Simulation summary

MgZrTi in P4/nmm; r²SCAN; width of the energy range where the principal components of Re ε differ in sign: 0.00 eV; mean ε2 over 800–2500 nm (interband only, no Drude term): 49
V2NiRh in P4/mmm; r²SCAN; width of the energy range where the principal components of Re ε differ in sign: 0.00 eV; mean ε2 over 800–2500 nm (interband only, no Drude term): 40
Sr2PdAu3Sn4 in P-4m2; r²SCAN; width of the energy range where the principal components of Re ε differ in sign: 0.00 eV; mean ε2 over 800–2500 nm (interband only, no Drude term): 28
Zr6CoSi2 in P-62m; r²SCAN; width of the energy range where the principal components of Re ε differ in sign: 0.00 eV; mean ε2 over 800–2500 nm (interband only, no Drude term): 40
Cu5Si in Cm; r²SCAN; width of the energy range where the principal components of Re ε differ in sign: 0.00 eV; mean ε2 over 800–2500 nm (interband only, no Drude term): 45
La6Zn5Si in Cmmm; r²SCAN; width of the energy range where the principal components of Re ε differ in sign: 0.00 eV; mean ε2 over 800–2500 nm (interband only, no Drude term): 39
AuHf4N3 in P63/mmc; r²SCAN; width of the energy range where the principal components of Re ε differ in sign: 0.00 eV; mean ε2 over 800–2500 nm (interband only, no Drude term): 53
Ni3Zn4 in R-3m; r²SCAN; width of the energy range where the principal components of Re ε differ in sign: 0.00 eV; mean ε2 over 800–2500 nm (interband only, no Drude term): 29
Y5IrPd2 in Pbam; r²SCAN; width of the energy range where the principal components of Re ε differ in sign: 0.00 eV; mean ε2 over 800–2500 nm (interband only, no Drude term): 37
SrZn2Ga5 in Immm; r²SCAN; width of the energy range where the principal components of Re ε differ in sign: 0.08 eV; mean ε2 over 800–2500 nm (interband only, no Drude term): 60
BaMg2PtAg in I4mm; r²SCAN; width of the energy range where the principal components of Re ε differ in sign: 0.00 eV; mean ε2 over 800–2500 nm (interband only, no Drude term): 39
CaIrGaSn in Cmc21; r²SCAN; width of the energy range where the principal components of Re ε differ in sign: 0.00 eV; mean ε2 over 800–2500 nm (interband only, no Drude term): 28
ZrPt2Ag in P4/mmm; r²SCAN; width of the energy range where the principal components of Re ε differ in sign: 0.04 eV; mean ε2 over 800–2500 nm (interband only, no Drude term): 12
YPd4Si in Cmmm; r²SCAN; width of the energy range where the principal components of Re ε differ in sign: 0.00 eV; mean ε2 over 800–2500 nm (interband only, no Drude term): 45
ScZr11 in P6/mmm; r²SCAN; width of the energy range where the principal components of Re ε differ in sign: 0.00 eV; mean ε2 over 800–2500 nm (interband only, no Drude term): 54
Sr2Pd5Ga5 in Pmmm; r²SCAN; width of the energy range where the principal components of Re ε differ in sign: 0.00 eV; mean ε2 over 800–2500 nm (interband only, no Drude term): 40
Sc2Mg in I4/mmm; r²SCAN; width of the energy range where the principal components of Re ε differ in sign: 0.00 eV; mean ε2 over 800–2500 nm (interband only, no Drude term): 32
CaRhAl in Pbcm; r²SCAN; width of the energy range where the principal components of Re ε differ in sign: 0.00 eV; mean ε2 over 800–2500 nm (interband only, no Drude term): 31
Ag2InAl in P4/mmm; r²SCAN; width of the energy range where the principal components of Re ε differ in sign: 0.00 eV; mean ε2 over 800–2500 nm (interband only, no Drude term): 34
Sc2AuAl in Amm2; r²SCAN; width of the energy range where the principal components of Re ε differ in sign: 0.00 eV; mean ε2 over 800–2500 nm (interband only, no Drude term): 37
CaRh2Ga3 in Cmcm; r²SCAN; width of the energy range where the principal components of Re ε differ in sign: 0.00 eV; mean ε2 over 800–2500 nm (interband only, no Drude term): 41
SrCoAl2 in Cmcm; r²SCAN; width of the energy range where the principal components of Re ε differ in sign: 0.00 eV; mean ε2 over 800–2500 nm (interband only, no Drude term): 33
Mg3Pd7As4 in C2/m; r²SCAN; width of the energy range where the principal components of Re ε differ in sign: 0.00 eV; mean ε2 over 800–2500 nm (interband only, no Drude term): 31
Ca4TiTa3N8 in R-3m; r²SCAN; width of the energy range where the principal components of Re ε differ in sign: 0.12 eV; mean ε2 over 800–2500 nm (interband only, no Drude term): 0.82